Computed values

- diamond (C), Mg–vacancy complex (Mg_C–V_C), charge +1, spin 3/2, about C2h symmetry, nucleus: C with 3 C at 1.48 to 1.52 Å and 1 Mg at 2.10 Å, 2.79 Å from the atom with the most spin, mean of 4 alike: r2SCAN on HSE06 geometries (remark: a state with opposed spins is lower; the ground state is unsure; in a test radical the isotropic part was over 25% off the all-electron value) isotropic ¹³C hyperfine coupling constant 36.6 MHz, dipolar ¹³C hyperfine coupling constant T (A∥ = a_iso + 2T) 11.8 MHz
- 4H-SiC (space group P63mc, #186), Be–Ga complex (Be_Si–Ga_Si), 4H polytype, charge 0, spin 1/2, on the hexagonal site of Si and the hexagonal site of Si, about C1 symmetry, nucleus: C with 3 Si at 1.85 to 1.87 Å and 1 Be at 1.89 Å, with the most spin: r2SCAN on HSE06 geometries (remark: not fully relaxed; probably depends on the cell's size; in a test radical the isotropic part was over 25% off the all-electron value) isotropic ¹³C hyperfine coupling constant 18.3 MHz, dipolar ¹³C hyperfine coupling constant T (A∥ = a_iso + 2T) 12.7 MHz